Computed values

Crystal, Space group, Theory, Result
Li3Sn2Cl7, Cmc21, r2SCAN meta-GGA, ⟨q_Bader⟩(Li) 0.92 e; ⟨q_Bader⟩(Sn) 1.34 e; ⟨q_Bader⟩(Cl) -0.78 e
NaInTeSe, Cc, r2SCAN+rVV10, ⟨q_Bader⟩(Na) 0.86 e; ⟨q_Bader⟩(In) 1.01 e; ⟨q_Bader⟩(Te) -0.86 e; ⟨q_Bader⟩(Se) -1.00 e
Cs2In2As2O7, Imm2, r2SCAN meta-GGA, ⟨q_Bader⟩(Cs) 0.89 e; ⟨q_Bader⟩(In) 1.88 e; ⟨q_Bader⟩(As) 1.70 e; ⟨q_Bader⟩(O) -1.28 e
scandium orthophosphate, P6422, r2SCAN meta-GGA, ⟨q_Bader⟩(Sc) 2.17 e; ⟨q_Bader⟩(P) 3.92 e; ⟨q_Bader⟩(O) -1.52 e
CuAuZn, I4mm, r2SCAN meta-GGA, ⟨q_Bader⟩(Cu) 0.13 e; ⟨q_Bader⟩(Au) -0.59 e; ⟨q_Bader⟩(Zn) 0.46 e
BaMgAsF, P4/nmm, r2SCAN meta-GGA, ⟨q_Bader⟩(Ba) 1.57 e; ⟨q_Bader⟩(Mg) 1.58 e; ⟨q_Bader⟩(As) -2.29 e; ⟨q_Bader⟩(F) -0.86 e
Sr3SbO6, R-3, r2SCAN meta-GGA, ⟨q_Bader⟩(Sr) 1.61 e; ⟨q_Bader⟩(Sb) 3.04 e; ⟨q_Bader⟩(O) -1.31 e
CsYInSe3, P21/m, r2SCAN+rVV10, ⟨q_Bader⟩(Cs) 0.80 e; ⟨q_Bader⟩(Y) 1.95 e; ⟨q_Bader⟩(In) 0.70 e; ⟨q_Bader⟩(Se) -1.15 e
GdAg6O8Cl, Fm-3m, r2SCAN meta-GGA, ⟨q_Bader⟩(Ag) 1.05 e; ⟨q_Bader⟩(Gd) 2.22 e; ⟨q_Bader⟩(Cl) -0.76 e; ⟨q_Bader⟩(O) -0.97 e
Pt5Sb2, Cmcm, r2SCAN meta-GGA, ⟨q_Bader⟩(Pt) -0.37 e; ⟨q_Bader⟩(Sb) 0.92 e
Y2AgGa, Fm-3m, r2SCAN meta-GGA, ⟨q_Bader⟩(Y) 1.57 e; ⟨q_Bader⟩(Ag) -1.41 e; ⟨q_Bader⟩(Ga) -1.73 e
YMg3Co, P21/m, r2SCAN meta-GGA, ⟨q_Bader⟩(Y) 1.34 e; ⟨q_Bader⟩(Mg) 0.76 e; ⟨q_Bader⟩(Co) -3.62 e
Sr2Sc2Si2O, I4/mmm, r2SCAN meta-GGA, ⟨q_Bader⟩(Sr) 1.34 e; ⟨q_Bader⟩(Sc) 1.62 e; ⟨q_Bader⟩(Si) -2.21 e; ⟨q_Bader⟩(O) -1.50 e
Au3Sb, Cmcm, r2SCAN meta-GGA, ⟨q_Bader⟩(Au) -0.21 e; ⟨q_Bader⟩(Sb) 0.62 e
TlAlBr4, P2/c, r2SCAN+rVV10, ⟨q_Bader⟩(Tl) 0.74 e; ⟨q_Bader⟩(Al) 2.36 e; ⟨q_Bader⟩(Br) -0.77 e
Zr3Zn2, P42/mnm, r2SCAN meta-GGA, ⟨q_Bader⟩(Zr) 0.87 e; ⟨q_Bader⟩(Zn) -1.30 e